First-principles data

Within r²SCAN with spin-orbit coupling, OsAsP [Pmn21] is found to have a r²SCAN spin-splitting energy ΔE at the VBM of 10 meV, a CBM spin splitting (r2SCAN) of 27 meV and a valley splitting at the valence band maximum (r2SCAN) of 10 meV.
Na5Cu4O9 [C2/m] was studied in r2SCAN meta-GGA, where its ΔE_f equals -1.12 eV/atom.
Li2Cu3MgO6 [P-1] was studied in r2SCAN meta-GGA, where its ρ equals 4.74 g/cm^3, its energy above the lowest-energy combination of other phases equals 29 meV per atom and its cohesive energy of the solid equals 4.25 eV/atom.
Tl4PbTe3 [R-3m] was studied in r²SCAN+rVV10, where its incompressibility equals 26 GPa.